{"compound": "bare Ru(0001)", "system": "surface Ru atom (bonded to 9 Ru, and to Si of the adsorbate; level with the adsorbate-free surface's top heavy atom) beside reacted SiMe2Cl2 (split into C2H6ClSi (on Ru) and Cl (on Ru)), coverage 0.99 per nm²", "method": "PBEsol ΔSCF on r2SCAN+rVV10 geometries", "remark": "its lab check passed, but had no case like this; other products may be lower", "binding energy Eb of the ruthenium 3d5/2 level with respect to the Fermi energy after calibration to one experimental line [eV]": 279.61, "ΔEB(Ru 3d5/2) relative to the substrate line [eV]": -0.38}
{"compound": "bare RuAl(110)", "system": "surface Ru atom (bonded to 6 Al and 4 Ru, and to N of the adsorbate; 0.2 Å above the adsorbate-free surface's top heavy atom) beside intact adsorbed SiH3(NMe2), coverage 1.00 per nm²", "method": "RPBE ΔSCF on r2SCAN+rVV10 geometries", "remark": "its lab check passed, but had no case like this; its calibration, in a metal, may not carry over; at best metastable, as a reacted form is lower", "binding energy Eb of the ruthenium 3d5/2 level with respect to the Fermi energy after calibration to one experimental line [eV]": 278.90}